Calculated properties

| formula | method | remark | thermochemical threshold energy at 0 K [eV] |
|---|---|---|---|
| reaction WOCl$_{3}$(g) + e⁻ → WCl$_{3}$⁻(g) + O(g) | PBE0-D3(BJ)//ωB97X-D3(BJ) | not checked against measurements | 5.05 |